Crystal  Functional  Remark  Result
1L-PbI2/1L-PtSeS  r2SCAN+rVV10  -  interface binding energy 10.7 meV Å⁻²; interlayer separation 3.55 angstrom; dipole-induced potential step at the interface -0.120 eV
Fm-3m KCl(110) on I-42d AgGaTe2(110)  r2SCAN+rVV10 with HSE06 band edges  -  VBO (KCl − AgGaTe2) -3.66 eV; CBO (KCl − AgGaTe2) 1.88 eV
RuAl2(001) on top of InSe(0001) (P6_3/mmc)  r2SCAN+rVV10 with HSE06 band edges  -  VBO (RuAl2 − InSe) 1.19 eV; CBO (RuAl2 − InSe) 0.661 eV
film of Au(111) on MgO(100), lattice match 2  r2SCAN+rVV10  this method failed a lab check: work of separation  work of separation 0.746 J m-2